formula; space group; method; result
TaRhSr2O6; Fm-3m, cubic; DFT-r2SCAN; "C11 387 GPa; C12 90.0 GPa; C44 73.4 GPa"
CrPdTe4; C2/m, monoclinic; r2SCAN+rVV10; C46 -8.1 GPa
AgSr4; Fdd2, orthorhombic; DFT-r2SCAN; "C44 7.3 GPa; C55 3.7 GPa; C66 5.6 GPa"
fcc Nd; Fm-3m, cubic; DFT-r2SCAN; "C11 45.6 GPa; C12 27.3 GPa; C44 25.0 GPa"
Y2Cu3Zn2; C2/m; DFT-r2SCAN; "C11 108 GPa; C12 73.7 GPa; C13 51.4 GPa; C22 117 GPa; C23 73.8 GPa; C33 143 GPa"
BaZn2GaSi; I4mm; DFT-r2SCAN; "C11 106 GPa; C12 32.7 GPa; C13 42.6 GPa; C33 95.3 GPa; C44 58.7 GPa; C66 40.3 GPa"
C7H15NO3; P21, monoclinic; r2SCAN+rVV10; "C44 4.3 GPa; C55 13.1 GPa; C66 6.1 GPa; C15 0.8 GPa; C25 1.2 GPa; C35 -10.1 GPa"
Co5CrTi6; Cmmm, orthorhombic; DFT-r2SCAN; "C11 273 GPa; C12 112 GPa; C13 94.3 GPa; C22 276 GPa; C23 94.3 GPa; C33 297 GPa"
RuAg3Ca2O6; C2/m, monoclinic; DFT-r2SCAN; "C11 147 GPa; C12 56.3 GPa; C13 74.9 GPa; C22 135 GPa; C23 66.6 GPa; C33 309 GPa"
Rh2NdGe2; I4/mmm, tetragonal; DFT-r2SCAN; "C11 220 GPa; C12 106 GPa; C13 94.8 GPa; C33 191 GPa; C44 80.0 GPa; C66 99.9 GPa"
HfY5N6; C2/m, monoclinic; DFT-r2SCAN; C46 2.5 GPa
Sr6Y2Ga4O15; C2; DFT-r2SCAN; "C11 138 GPa; C12 47.3 GPa; C13 79.2 GPa; C22 150 GPa; C23 65.0 GPa; C33 201 GPa"